DFT results

(10-12) ruthenium grain boundary decorated with sulfur in interstice 1 and oxygen in interstice 3
functional: r2SCAN (our DFT code, on a learned potential's structure, cutoff ev: 500, mesh ang: 28, transmission mesh ang: 130)
specific resistance: 0.918 fΩ m²

N-doped W Σ3(110) twist GB (dopant on the small-volume substitutional site)
functional: LDA (CP2K, on a learned potential's structure, mesh ang: 28, transmission mesh ang: 130)
specific resistance: 1.742 fΩ m²